DFT results

r2SCAN predicts that rhombohedral Al2In2BAs5 (No. 160) has a theoretical gap between filled and empty levels of 0.000 eV.
HSE06 predicts that the (110) surface plane of tetragonal PtLaAs (No. 109) (film thickness 5.9 Å) has an ionization potential of 3.86 eV.